{"formula": "surface reaction CH3C(CH2)CH3* + O* ⟶ CH3C(CH2)CH2* + OH* on the Mo(321) slab", "xc": "optB88-vdW//rev-vdW-DF2", "remark": "the same calculation in rev-vdW-DF2 missed its lab check", "activation barrier with respect to the separately adsorbed reactants [eV]": 1.23}
{"formula": "the reaction Al(CH3)3Cl* + RuCl3* → Al(CH3)2Cl* + Ru(CH3)Cl3* on Ru(0001)", "xc": "r2SCAN+rVV10//rev-vdW-DF2", "remark": "the same calculation in rev-vdW-DF2 missed its lab check; a bond is so stretched that an adsorbate may be little more than its pieces; the barrier may be far too high, as the path may not begin at the reactant's lowest pose; the path may not begin at the reactant's pose; only an estimate, as no saddle converged", "activation barrier with respect to the separately adsorbed reactants [eV]": 1.60}